Computed values

Si diffusion along the Σ7 (21-30)[0001] symmetric tilt grain boundary in hcp Ru
functional: DFT-PBEsol
remark: the same calculation in r2SCAN missed its lab check
relative stability of substitutional Si (energy above the lowest-energy Si state there): 0.00 eV
E(Si_Ru + V_Ru pair) − E(most stable Si state there): 0.82 eV
Si interstitial(cy) energy relative to the Si ground-state configuration there: 1.02 eV

Si diffusion in fcc Al along the Σ3 (112) symmetric tilt grain boundary with tilt axis [1-10]
functional: DFT (r2SCAN)
remark: this method missed its lab check
relative stability of substitutional Si (energy above the lowest-energy Si state there): 0.00 eV
E(Si_Al + V_Al pair) − E(most stable Si state there): 0.47 eV
Si interstitial(cy) energy relative to the Si ground-state configuration there: 0.38 eV

Si diffusion along the Σ5 (001) twist grain boundary in bcc Mo
functional: DFT (r2SCAN)
remark: this method missed its lab check
relative stability of substitutional Si (energy above the lowest-energy Si state there): 0.00 eV
E(Si_Mo + V_Mo pair) − E(most stable Si state there): 1.28 eV
Si interstitial(cy) energy relative to the Si ground-state configuration there: 1.03 eV